Simulation summary

Compound & Space group & Case & Method & Result \\
\hline
Ti$_4$SnSiC$_2$ & #187 & -1% uniaxial strain along [11-20] & HSE06 & calculated electronic band gap 0.0 eV \\
cadmium mercury zinc telluride (CdHgZn$_2$Te$_4$) & #6 & -2.4% biaxial strain in the (001) plane & PBEsol & hole effective mass m$_h$* harmonically averaged over directions 0.121 mₑ; E(ε) − E(0) 8.943 meV per atom; average in-plane normal stress (+ tensile, − compressive) -1.868 GPa \\